1. cesium zinc chloride CsZnCl3 (P63/mmc): r²SCAN+rVV10 ΔEf -1.9 eV/atom
2. aluminium oxide hydroxide (AlO(OH)) (Pmn21): r²SCAN, of the electrons alone, at long wavelengths refractive index 1.735, birefringence 0.065; vs expt.: AlO(OH) (boehmite, Cmcm): refractive index = 1.624 (at 589 nm, single value); AlO(OH) (diaspore, Pnma): size of the birefringence = 0.048 (single crystal, at 589 nm)
3. intermetallic ZrMo3 (Pm-3n), (100) face: r²SCAN surface energy γ 2.1 J/m²
4. intermetallic Mg3Au (P63/mmc), (10-13) face: r²SCAN surface energy γ 1.0 J/m²